{"compound": "La3Sn4Bi", "space_group": "No. 140", "method": "HSE12s", "density of states within about 0.4 eV of the Fermi energy [states/eV per atom]": 0.473}
{"compound": "Hf3Zr3NiBi2", "space_group": "P31m", "method": "DFT (r2SCAN)", "density of states within about 0.4 eV of the Fermi energy [states/eV per atom]": 0.668}
{"compound": "cubic TiAl3", "system": "Cd incorporated on the Ti sublattice, x_Cd = 11.1%", "method": "r2SCAN-L", "density of states within about 0.4 eV of the Fermi energy [states/eV per atom]": 0.489}
{"compound": "BaPd2Bi3", "space_group": "No. 166", "system": "neutral vacancy on the Ba sublattice, 24-atom supercell", "method": "DFT (r2SCAN)", "density of states within about 0.4 eV of the Fermi energy [states/eV per atom]": 0.441}
{"compound": "TaRh3", "space_group": "No. 194", "method": "r2SCAN+SOC", "density of states within about 0.4 eV of the Fermi energy [states/eV per atom]": 0.697}
{"compound": "SrIn5", "space_group": "No. 216", "method": "r2SCAN+rVV10", "density of states within about 0.4 eV of the Fermi energy [states/eV per atom]": 0.517}
{"compound": "Pt4Ni2GeSi2", "space_group": "No. 6", "method": "DFT-LDA", "density of states within about 0.4 eV of the Fermi energy [states/eV per atom]": 0.290}
{"compound": "Ti6CoSb2", "space_group": "P-62m", "system": "neutral Sb-on-Ti antisite (14-fold site), 27-atom cell", "method": "MS1", "density of states within about 0.4 eV of the Fermi energy [states/eV per atom]": 0.821}